Simulation summary

[r²SCAN+rVV10] Sn5O6 (P21/c): magnetic moment per atom = 0.00 Bohr magnetons per atom
[r²SCAN+rVV10] Cs2NbVBr6 (P-3m1): magnetic moment per atom = 0.00 Bohr magnetons per atom
[r²SCAN+rVV10] h-magnesium monoxide: magnetic moment per atom = 0.00 Bohr magnetons per atom
[DFT (PBE)] Cr2Ni3Ga2B2 (Cmmm): magnetic moment per atom = 0.00 Bohr magnetons per atom
[HSE06 hybrid DFT] common salt: magnetic moment per atom = 0.00 Bohr magnetons per atom
[HSEsol] magnesium tetraphosphide (P21/c): magnetic moment per atom = 0.00 Bohr magnetons per atom
[HSE06 hybrid DFT] RbBeSb (P63/mmc): magnetic moment per atom = 0.00 Bohr magnetons per atom
[r²SCAN+D4] ScNbSe2I5 (F222): magnetic moment per atom = 0.00 Bohr magnetons per atom
[r²SCAN+D4] PO2Cl3 (P-1): magnetic moment per atom = 0.00 Bohr magnetons per atom
[r²SCAN+rVV10] MgAlPSe (Pmn21): magnetic moment per atom = 0.00 Bohr magnetons per atom
[HSE06 hybrid DFT] LiRaSF (P4/nmm): magnetic moment per atom = 0.00 Bohr magnetons per atom
[r2SCAN meta-GGA] Be2OF2 (Cmc21): magnetic moment per atom = 0.00 Bohr magnetons per atom
[r2SCAN meta-GGA] VRh (Cmmm): magnetic moment per atom = 0.00 Bohr magnetons per atom
[DFT (PBE)] Pd4Bi (I4/m): magnetic moment per atom = 0.00 Bohr magnetons per atom
[r2SCAN meta-GGA] NaFeSiF7 (Imma): magnetic moment per atom = 0.00 Bohr magnetons per atom
[DFT (PBE)] ReBeB (Pnma): magnetic moment per atom = 0.00 Bohr magnetons per atom
[r2SCAN meta-GGA] Sr2MnCuP2F (Pmmn): magnetic moment per atom = 0.00 Bohr magnetons per atom
[r²SCAN+rVV10] LiMnGeF7 (P2) (remark: the magnetic order is undecided): magnetic moment per atom = 0.00 Bohr magnetons per atom
[DFT (PBE)] Li3Te (Fm-3m): magnetic moment per atom = 0.00 Bohr magnetons per atom
[r2SCAN meta-GGA] BeH(NH2) (I212121): magnetic moment per atom = 0.00 Bohr magnetons per atom
[r2SCAN meta-GGA] Lu6Ni2Sn (Immm): magnetic moment per atom = 0.00 Bohr magnetons per atom
[r2SCAN meta-GGA] LiPd (Cmmm): magnetic moment per atom = 0.00 Bohr magnetons per atom
[r2SCAN meta-GGA] Ca2HgO3 (R-3m): magnetic moment per atom = 0.00 Bohr magnetons per atom
[DFT (PBE)] V5Re2B8 (Immm): magnetic moment per atom = 0.00 Bohr magnetons per atom
[r2SCAN meta-GGA] Sr3Ho4O9 (R32) (remark: 4f moments left out): magnetic moment per atom = 0.00 Bohr magnetons per atom
[r2SCAN meta-GGA] TmMg3 (P63/mmc) (remark: 4f moments left out): magnetic moment per atom = 0.00 Bohr magnetons per atom
[r²SCAN+rVV10] Cs2PbTeO6 (Fm-3m): magnetic moment per atom = 0.00 Bohr magnetons per atom
[r2SCAN meta-GGA] lithium zinc orthophosphate (Pna21): magnetic moment per atom = 0.00 Bohr magnetons per atom
[r²SCAN+U] magnesium molybdate (C2/m): magnetic moment per atom = 0.00 Bohr magnetons per atom
[r²SCAN+rVV10] RbAg2VSe4 (I-42m): magnetic moment per atom = 0.00 Bohr magnetons per atom
[DFT (PBE)] B2 LaIn: magnetic moment per atom = 0.00 Bohr magnetons per atom
[r²SCAN+rVV10] RbK5S3 (Imm2): magnetic moment per atom = 0.00 Bohr magnetons per atom